DFT results

PbSnSSe [P2/m], uniaxial [100] strain of -0.5% by GAM -> lowest zone-centre optic mode frequency (negative when imaginary) -101.4 cm^-1
Tl₃NbSe₄ [I4̄3m] by PBEsol -> E_form -0.51 eV atom⁻¹
Mg₂Cd₃ZnO₆ [C2] by MACE-MPA-0 (machine-learned potential) (remark: without LO-TO splitting) -> highest phonon wavenumber at q = 0 (without LO–TO splitting) 580 cm^-1
MgCoGa [I4mm] by HSE06 -> net magnetic moment μ 0.51 Bohr magnetons per atom
Ca₂CdIBr₅ [Cm], +2.4% strain along [010], no Poisson relaxation by rVV10 -> elastic strain energy 2.455 meV per atom, applied uniaxial stress (σ > 0 for tension) 0.980 GPa
CaB₂SiO₆ [R3̄], (112̄0) plane strained biaxially by +2% by LDA -> computed direct band gap 5.803 eV
BaLaCuO₄ [I4mm] by r²SCAN -> N(E) within ~0.2 eV of EF 0.269 states/eV per atom
Cd₃Zn₃S₂Te₄ [P3m1], sheared by +3.38% between the [11̄00] and [0001] axes by PBEsol -> elastic strain energy 1.393 meV per atom, shearing stress (τ) 0.482 GPa
Ni₂CuAg₅ [P2/m] by LDA -> net magnetic moment μ 0.00 Bohr magnetons per atom
Li5VO5 [C2/m], on the lattice of Li5NbO5 by CAM-B3LYP -> computed direct band gap 6.085 eV
CdHgSe₂ [P4̄m2], pressure: 8 GPa by PET-OMAD-S (machine-learned potential) -> average volume per atom 25.3 A^3/atom
Ca₄Zn [I4/m], keeping the Sr₄Zn lattice by HSE06 -> N(E) within ~0.2 eV of EF 0.927 states/eV per atom
Mg₂Zn₃S₃Se₂ [R3m] by r²SCAN -> computed bandgap energy 2.18 eV
YTi₅Al₄ [P4/mmm], keeping the YSc₅Al₄ lattice by r2SCAN+D3(BJ)-ATM -> net magnetic moment μ 0.56 Bohr magnetons per atom
Sn3Ge3S3TeSe2 [Cm] by r²SCAN -> average distance between Te and its 3 nearest neighbours 2.852 Å, average distance between Se and its 3 nearest neighbours 2.630 Å
Cr₃N [P6̄m2] by r²SCAN (remark: doubtful) -> average volume per atom 10.4 A^3/atom